Calculated properties

Al2B5N4P3 [Imm2] was studied in r2SCAN meta-GGA, where its electronic density of states near the Fermi level (within about 0.4 eV) equals 0.161 states/eV per atom. YOs2GeP [I4mm] was studied in MACE-MPA-0 (machine-learned potential), where its E_f equals -0.65 eV atom⁻¹.